First-principles data

1. free-standing (-111) slab of monoclinic (P21/c) Hf0.5Zr0.5O2 with 5 cation layers, hafnium and zirconium occupying alternate planes, 1 HF added to each face of the 44 Å² cell: r²SCAN+rVV10 (remark: not checked against measurements) in-plane surface stress τ in the direction of the 6.73 Å cell vector (positive in tension) 2.98 N/m, surface stress σs perpendicular to the 6.73 Å cell vector (negative if compressive) 3.19 N/m, magnitude of the shear component of the surface stress along the 6.73 Å axis 0.81 N/m